{"compound": "Ag2GeTe4Zn", "space_group": "No. 82", "system": "temperature: 600, bands: hse06, carriers: holes, doping: 19", "method": "AMSET without the carriers' screening of phonons (r²SCAN's bands fitted to HSE06's, with spin-orbit coupling)", "share of polar phonons in the pure crystal's scattering of holes at 600 K [%]": 87, "rate at which polar phonons scatter holes in the pure crystal at 600 K [per ps]": 39.6, "Seebeck coefficient with 10¹⁹ holes per cm³ at 600 K by AMSET [μV/K]": 336}